Formula & Symmetry & System & Theory & Result \\
\hline
TlBaCaY(C2O4)4·8H2O & #5 & - & r²SCAN+rVV10 & volume per atom 11.2 A^3/atom \\
PbCo7F16 & #97 & - & r²SCAN+U & net magnetization 0.12 μB/atom \\
La2WO6 & #19 & - & r²SCAN & net magnetization 0.00 μB/atom \\
Cr3ZnN & P-4m2 & - & r²SCAN & shear modulus 81 GPa; Young modulus 201 GPa \\
ordered ZrSe1.5S1.5 & #11 & - & r²SCAN & shear modulus 18 GPa; Young modulus 45 GPa \\
Y2FeOs3Si4 & #115 & - & r²SCAN & heat of formation -0.71 eV per atom \\
ThAu2InAl(112) surface & #129 & - & RPBE & energy of nitrogen adsorption with the revised Perdew–Burke–Ernzerhof (RPBE) functional -1.72 eV \\
As2S9 & #199 & - & rev-vdW-DF2 & volume per atom 89.6 A^3/atom \\
Y5Cu4Sb3 & P-3m1 & - & r²SCAN & volume per atom 24.0 A^3/atom \\
ordered Mg0.75Cd0.25In2S4 & #10 & - & r²SCAN+rVV10 & shear modulus 28 GPa; Young modulus 74 GPa \\
Cu2PdMoTe4 & P-42m & - & r²SCAN & calculated E_g^dir 0.72 eV \\
CaNdSc4O8 & #14 & - & r²SCAN & shear modulus 90 GPa; Young modulus 229 GPa \\
Zn5OS4 & #82 & - & r²SCAN & net magnetization 0.00 μB/atom \\
In8Ga6O21 & #176 & - & r²SCAN & heat of formation -1.94 eV per atom \\
LiMgNiZn3(10-11) surface & #160 & - & r²SCAN & r2SCAN energy change on adsorption of H2 without dissociation -0.41 eV \\
Y2Pd & #227 & no spin & r²SCAN & heat of formation -0.59 eV per atom \\
BaSiSe2S & #62 & - & r²SCAN & bulk modulus B 35 GPa \\
La2NiC & Cmcm & (130) surface, no spin & LDA & specific surface energy 0.92 J m⁻² \\
L12 Pt3Sn & Pm-3m & (111) surface & PET-MAD & adsorption energy of intact H2S from a machine-learned potential, with geometries optimized by the same potential -0.75 eV \\
NaCaMg4Cr4Si5O20(AsO4) & I-4c2 & - & r²SCAN+U & shear modulus 73 GPa; Young modulus 186 GPa \\
CsY3S4(0001) surface & #166 & another cut & r²SCAN+rVV10 & specific surface energy 0.82 J m⁻² \\
ZnGaAlO4 & #74 & - & HSE06 & calculated E_g^dir 5.17 eV; calculated energy gap including spin-orbit interaction 5.09 eV; D_calc 5.43 g/cm3; E_compound − E_competing phases 7 meV atom⁻¹ \\
Sc8Al & #63 & - & r²SCAN & calculated E_g 0.00 eV \\
TiIrO4 & Cmmm & - & r²SCAN & bulk modulus B 264 GPa \\